Compound; System; Method; Remark; Result
Q³ α-cristobalite SiO2(101) surface (4.9 SiOH nm⁻²); band of the O-H stretch of weakly hydrogen-bonded OH bonded to Si (3 modes per cell) at the reacting site before the step Mg-O-H* + HfCl4 → Mg-O-HfCl3* + HCl (earlier: MgCp2 binds at O-H and loses Cp as CpH, then H2O replaces the grafted group's Cp with OH, releasing CpH), 1.6 nm² cell; r2SCAN+rVV10; "such values missed their lab check in r2SCAN+rVV10; other bonds also changed, which the equation doesn't show"; "position of the band's lowest-lying mode in the harmonic approximation 3638 cm^-1; highest harmonic normal-mode frequency within the band 3689 cm^-1; harmonic wavenumber for polarization perpendicular to the surface 3674 cm^-1; harmonic wavenumber ν̃ probed by an in-plane electric field 3658 cm^-1"
baddeleyite-type hafnium oxide; pair made of hafnium-site niobium and oxygen-site sulfur, in its lowest form at each charge; HSE06; "the supercell may bias an open shell's anisotropy; not checked against measurements"; "strain derivative of the defect formation energy, dE_f/dε, for biaxial tension in the (001) plane, q = -1, E_F at the VBM -311 meV/%; dE^f/dε under [100] uniaxial tension, charge state -1, E_F = E_V -65 meV/%"